First-principles data

r2SCAN+rVV10 gives Ba₅As₉ (barium arsenide) (Fdd2, No. 43) a V/N of 30.2 A^3/atom.